{"formula": "amorphous InGaZnO4 (cooled at 270 K/ps)", "case": "O atom (bonded to 1 In and 2 Ga; 2.81 Å from the defect) at interstitial H (charge -1; as a hydroxyl; nearest metals Ga at 2.2 Å, In at 2.6 Å, In at 2.6 Å, Zn at 2.9 Å and In at 3.4 Å)", "xc": "DFT (r2SCAN)", "remark": "not checked against measurements; a learned potential made the glass; it may ionize in a larger cell; metals trap two of the electrons, and in HSE06 such forms are almost never as stable as charge +1; without the cell's charged background, about 0.2 eV higher per unit of positive charge; with the core hole its sign may differ", "O 1s XPS binding energy shift (initial-state approximation) referenced to the mean of all O sites in the defect-free film [eV]": 0.87, "initial-state O 1s core-level shift (CLS) from the same atom's binding energy in the pristine structure [eV]": 0.26}
{"formula": "non-crystalline SiO₂ with 4.1 surface OH groups per square nanometer", "case": "tricarbonyl(2,3-dimethylbutadiene)ruthenium adsorbed on a full inhibitor layer of butylphosphonic acid (bound by BuPO3H2 + OH* → PC4H10O3* + H2O; 3.4 per nm²), less one molecule per cell,, 1.45 nm² supercell, gas pressure 10 Pa", "xc": "transition-state theory on HSE06-D3(BJ)//r2SCAN+rVV10", "remark": "not checked against measurements; one patch of a glass that a learned potential made; the slab has a lower form; with estimated vibrations", "log10 θ_eq of the intact molecule at 250 °C, neglecting reactions": -7.2}